DFT results

DFT (r2SCAN) predicts that lithium metaarsenate (space group C2/c) has a principal EFG component V_zz at the As site of -17.6 ×10²¹ V/m², an As quadrupolar asymmetry parameter η_Q of 0.43, a magnitude of the As quadrupole coupling constant of 133 MHz and a highest As NQR frequency of 68.4 MHz.
r2SCAN+rVV10 gives Sr2IrCu (space group R3m) a principal EFG component V_zz at the Cu site of 2.45 ×10²¹ V/m², a Cu quadrupolar asymmetry parameter η_Q of 0.00, a magnitude of the Cu quadrupole coupling constant of 13.0 MHz and a highest Cu NQR frequency of 6.52 MHz.
DFT (r2SCAN) predicts that HoRh2Ge2 (space group I4/mmm) has a principal EFG component V_zz at the Rh site of -1.71 ×10²¹ V/m², a Rh quadrupolar asymmetry parameter η_Q of 0.00, a principal EFG component V_zz at the Ge site of 3.39 ×10²¹ V/m², a Ge quadrupolar asymmetry parameter η_Q of 0.00, a magnitude of the Ge quadrupole coupling constant of 16.1 MHz and a highest Ge NQR frequency of 2.68 MHz.
DFT (r2SCAN) gives TiFe4Pt (space group F-43m) a principal EFG component V_zz at the Ti site of 0.00 ×10²¹ V/m², a principal EFG component V_zz at the Fe site of -5.81 ×10²¹ V/m², a Fe quadrupolar asymmetry parameter η_Q of 0.00 and a principal EFG component V_zz at the Pt site of 0.00 ×10²¹ V/m².
r2SCAN+rVV10 gives tin(II) carbonate (space group Pnma) a principal EFG component V_zz at the Sn site of -19.9 ×10²¹ V/m², a Sn quadrupolar asymmetry parameter η_Q of 0.25, a principal EFG component V_zz at the C site of 2.78 ×10²¹ V/m² and a C quadrupolar asymmetry parameter η_Q of 0.21.
DFT (r2SCAN) gives AgBiMo2O8 (space group I-4m2) a principal EFG component V_zz at the Ag site of 5.67 ×10²¹ V/m², an Ag quadrupolar asymmetry parameter η_Q of 0.00, a principal EFG component V_zz at the Bi site of 9.27 ×10²¹ V/m², a Bi quadrupolar asymmetry parameter η_Q of 0.00, a magnitude of the Bi quadrupole coupling constant of 94.6 MHz and a highest Bi NQR frequency of 15.8 MHz.
DFT (r2SCAN) gives RuAgP (space group P4/nmm) a principal EFG component V_zz at the Ru site of 2.81 ×10²¹ V/m², a Ru quadrupolar asymmetry parameter η_Q of 0.00, a magnitude of the Ru quadrupole coupling constant of 31.3 MHz, a highest Ru NQR frequency of 9.38 MHz, a principal EFG component V_zz at the Ag site of -10.3 ×10²¹ V/m² and an Ag quadrupolar asymmetry parameter η_Q of 0.00.
DFT (r2SCAN) gives Ba3LaSn2O9 (space group P-3m1) a principal EFG component V_zz at the La site of -10.1 ×10²¹ V/m², a La quadrupolar asymmetry parameter η_Q of 0.00, a magnitude of the La quadrupole coupling constant of 50.2 MHz, a highest La NQR frequency of 10.8 MHz, a principal EFG component V_zz at the Sn site of 2.47 ×10²¹ V/m² and a Sn quadrupolar asymmetry parameter η_Q of 0.00.
r2SCAN+rVV10 gives C9H19BN4O5 (space group Cc) a principal EFG component V_zz at the B site of -0.37 ×10²¹ V/m², a B quadrupolar asymmetry parameter η_Q of 0.38, a magnitude of the B quadrupole coupling constant of 0.368 MHz and a highest B NQR frequency of 0.188 MHz.
DFT (r2SCAN) predicts that YAg3S3 (space group R-3) has a principal EFG component V_zz at the Ag site of -6.99 ×10²¹ V/m², an Ag quadrupolar asymmetry parameter η_Q of 0.63, a principal EFG component V_zz at the Y site of 0.132 ×10²¹ V/m², an Y quadrupolar asymmetry parameter η_Q of 0.00, a principal EFG component V_zz at the S site of 6.03 ×10²¹ V/m² and a S quadrupolar asymmetry parameter η_Q of 0.26.
r2SCAN+rVV10 gives Bi3TeBr7 (space group P3m1) a principal EFG component V_zz at the Bi site of -41.5 ×10²¹ V/m², a Bi quadrupolar asymmetry parameter η_Q of 0.02, a magnitude of the Bi quadrupole coupling constant of 424 MHz, a highest Bi NQR frequency of 70.6 MHz, a principal EFG component V_zz at the Te site of 5.63 ×10²¹ V/m² and a Te quadrupolar asymmetry parameter η_Q of 0.00.
DFT (r2SCAN) predicts that MgGaSb (space group Pnma) has a principal EFG component V_zz at the Mg site of 0.22 ×10²¹ V/m², a Mg quadrupolar asymmetry parameter η_Q of 0.40, a magnitude of the Mg quadrupole coupling constant of 1.05 MHz, a highest Mg NQR frequency of 0.306 MHz, a principal EFG component V_zz at the Ga site of -4.93 ×10²¹ V/m² and a Ga quadrupolar asymmetry parameter η_Q of 0.11.
DFT (r2SCAN) gives CoRh2Te2 (space group Ibam) a principal EFG component V_zz at the Te site of 5.61 ×10²¹ V/m² and a Te quadrupolar asymmetry parameter η_Q of 0.39.
r2SCAN+rVV10 gives CuVP2S6 (space group P1) a principal EFG component V_zz at the Cu site of 5.18 ×10²¹ V/m², a Cu quadrupolar asymmetry parameter η_Q of 0.19, a magnitude of the Cu quadrupole coupling constant of 27.6 MHz, a highest Cu NQR frequency of 13.9 MHz, a principal EFG component V_zz at the V site of -7.46 ×10²¹ V/m² and a V quadrupolar asymmetry parameter η_Q of 0.57.
DFT (r2SCAN) gives Ta3B2As (space group P6_3/mmc) a principal EFG component V_zz at the B site of 0.26 ×10²¹ V/m², a B quadrupolar asymmetry parameter η_Q of 0.00, a magnitude of the B quadrupole coupling constant of 0.253 MHz, a highest B NQR frequency of 0.126 MHz, a principal EFG component V_zz at the As site of -1.88 ×10²¹ V/m² and an As quadrupolar asymmetry parameter η_Q of 0.00.
DFT (r2SCAN) predicts that MnCu12Ga3 (space group P4/mmm) has a principal EFG component V_zz at the Mn site of 0.99 ×10²¹ V/m², a Mn quadrupolar asymmetry parameter η_Q of 0.00, a magnitude of the Mn quadrupole coupling constant of 7.92 MHz and a highest Mn NQR frequency of 2.38 MHz.
DFT (r2SCAN) predicts that CaPd4CuGa2 (space group R-3m) has a principal EFG component V_zz at the Ca site of -2.22 ×10²¹ V/m², a Ca quadrupolar asymmetry parameter η_Q of 0.00, a magnitude of the Ca quadrupole coupling constant of 2.19 MHz, a highest Ca NQR frequency of 0.469 MHz, a principal EFG component V_zz at the Cu site of -1.23 ×10²¹ V/m² and a Cu quadrupolar asymmetry parameter η_Q of 0.00.
DFT (r2SCAN) predicts that Hf3Mn3Ge2Si (space group P-62m) has a principal EFG component V_zz at the Si site of -1.09 ×10²¹ V/m² and a Si quadrupolar asymmetry parameter η_Q of 0.00.
r2SCAN+rVV10 predicts that RbRu(NH3)6(ClO4)2Cl2 (space group R-3) has a principal EFG component V_zz at the Rb site of 1.94 ×10²¹ V/m², a Rb quadrupolar asymmetry parameter η_Q of 0.00, a magnitude of the Rb quadrupole coupling constant of 6.26 MHz, a highest Rb NQR frequency of 3.13 MHz, a principal EFG component V_zz at the Ru site of 22.9 ×10²¹ V/m² and a Ru quadrupolar asymmetry parameter η_Q of 0.00.
DFT (r2SCAN) gives ScRhAgAu (space group Pmmm) a principal EFG component V_zz at the Ag site of -5.79 ×10²¹ V/m² and an Ag quadrupolar asymmetry parameter η_Q of 0.54.
DFT (r2SCAN) predicts that Ca2LuSbO6 (space group R-3) has a principal EFG component V_zz at the O site of 7.00 ×10²¹ V/m², an O quadrupolar asymmetry parameter η_Q of 0.26, a magnitude of the O quadrupole coupling constant of 4.34 MHz and a highest O NQR frequency of 1.28 MHz.
DFT (r2SCAN) predicts that GeNb2O6 (space group C2/c) has a principal EFG component V_zz at the Ge site of -16.6 ×10²¹ V/m², a Ge quadrupolar asymmetry parameter η_Q of 0.86, a magnitude of the Ge quadrupole coupling constant of 78.6 MHz, a highest Ge NQR frequency of 12.3 MHz, a principal EFG component V_zz at the Nb site of 5.64 ×10²¹ V/m² and a Nb quadrupolar asymmetry parameter η_Q of 0.18.
DFT (r2SCAN) gives YAu4Al3 (space group P4/mmm) a principal EFG component V_zz at the Y site of 0.41 ×10²¹ V/m² and an Y quadrupolar asymmetry parameter η_Q of 0.00.
r2SCAN+U+rVV10 gives K6NiCl8 (space group Fm-3m) a principal EFG component V_zz at the K site of 1.82 ×10²¹ V/m², a K quadrupolar asymmetry parameter η_Q of 0.59, a magnitude of the K quadrupole coupling constant of 2.66 MHz, a highest K NQR frequency of 1.40 MHz and a principal EFG component V_zz at the Ni site of 0.00 ×10²¹ V/m².
r2SCAN+U gives Bi2NiZrO6 (space group P2_1/c) a principal EFG component V_zz at the Bi site of -12.1 ×10²¹ V/m², a Bi quadrupolar asymmetry parameter η_Q of 0.80, a magnitude of the Bi quadrupole coupling constant of 124 MHz, a highest Bi NQR frequency of 19.5 MHz, a principal EFG component V_zz at the Ni site of -1.05 ×10²¹ V/m² and a Ni quadrupolar asymmetry parameter η_Q of 0.54.
r2SCAN+rVV10 gives C8H10MnN12 (space group P-1) a principal EFG component V_zz at the Mn site of 2.33 ×10²¹ V/m², a Mn quadrupolar asymmetry parameter η_Q of 0.72, a magnitude of the Mn quadrupole coupling constant of 18.6 MHz and a highest Mn NQR frequency of 5.16 MHz.
DFT (r2SCAN) predicts that YInSn2 (space group I4/mmm) has a principal EFG component V_zz at the Y site of -2.05 ×10²¹ V/m², an Y quadrupolar asymmetry parameter η_Q of 0.00, a principal EFG component V_zz at the In site of 13.6 ×10²¹ V/m², an In quadrupolar asymmetry parameter η_Q of 0.00, a magnitude of the In quadrupole coupling constant of 255 MHz and a highest In NQR frequency of 42.4 MHz.
r2SCAN+U gives NaCo(HCO2)3 (space group C2) a principal EFG component V_zz at the Na site of 0.69 ×10²¹ V/m², a Na quadrupolar asymmetry parameter η_Q of 0.56, a magnitude of the Na quadrupole coupling constant of 1.73 MHz, a highest Na NQR frequency of 0.911 MHz, a principal EFG component V_zz at the Co site of 9.50 ×10²¹ V/m² and a Co quadrupolar asymmetry parameter η_Q of 0.45.
DFT (r2SCAN) predicts that Zn2MnN3 (space group Cmc2_1) has a principal EFG component V_zz at the Zn site of 1.72 ×10²¹ V/m², a Zn quadrupolar asymmetry parameter η_Q of 0.51, a magnitude of the Zn quadrupole coupling constant of 5.08 MHz, a highest Zn NQR frequency of 1.46 MHz, a principal EFG component V_zz at the Mn site of 2.62 ×10²¹ V/m² and a Mn quadrupolar asymmetry parameter η_Q of 0.18.
DFT (r2SCAN) predicts that EuMg2H6 (space group P4/mmm) has a principal EFG component V_zz at the Eu site of 0.25 ×10²¹ V/m², a Eu quadrupolar asymmetry parameter η_Q of 0.00, a magnitude of the Eu quadrupole coupling constant of 5.42 MHz, a highest Eu NQR frequency of 1.62 MHz, a principal EFG component V_zz at the Mg site of -0.71 ×10²¹ V/m² and a Mg quadrupolar asymmetry parameter η_Q of 0.00.
r2SCAN+rVV10 gives ordered KNaPS3 (space group C2/m) a principal EFG component V_zz at the K site of -1.85 ×10²¹ V/m², a K quadrupolar asymmetry parameter η_Q of 0.83, a magnitude of the K quadrupole coupling constant of 2.70 MHz, a highest K NQR frequency of 1.50 MHz, a principal EFG component V_zz at the Na site of -0.055 ×10²¹ V/m² and a Na quadrupolar asymmetry parameter η_Q of 0.06.
r2SCAN+rVV10 gives titanium diselenide (space group R-3m) a principal EFG component V_zz at the Ti site of -2.29 ×10²¹ V/m², a Ti quadrupolar asymmetry parameter η_Q of 0.00, a magnitude of the Ti quadrupole coupling constant of 13.7 MHz, a highest Ti NQR frequency of 2.93 MHz, a principal EFG component V_zz at the Se site of -4.43 ×10²¹ V/m² and a Se quadrupolar asymmetry parameter η_Q of 0.01.